Calculated properties

- c-elemental silicon, Ga(Si)-Te(Si) associate, charge 0, spin 1/2, about C3v symmetry, nucleus: Te with 3 Si at 2.61 to 2.62 Å and 1 Ga at 2.72 Å, part of the defect, 2.61 Å from the atom with the most spin: r2SCAN on HSE06 geometries (remark: the cell is far too small for this state; sensitive to the k-mesh; the isotropic part lacks core polarization; in a test radical the isotropic part was over 25% off the all-electron value) Fermi contact hyperfine coupling of ¹²⁵Te -2168 MHz, anisotropic ¹²⁵Te hyperfine constant b (A∥ = a + 2b) -31.7 MHz
- zincblende gallium monophosphide [F-43m, cubic], Te(P)-V(Ga) associate, charge -1, spin 1/2, about Cs symmetry, nucleus: Te with 3 Ga at 2.60 to 2.63 Å, part of the defect, 3.59 Å from the atom with the most spin: PBEsol on HSE06 geometries (remark: rough, as it's sensitive to the k-mesh; the isotropic part lacks core polarization; in a test radical the isotropic part was over 25% off the all-electron value) Fermi contact hyperfine coupling of ¹²⁵Te 11.3 MHz, anisotropic ¹²⁵Te hyperfine constant b (A∥ = a + 2b) -14.8 MHz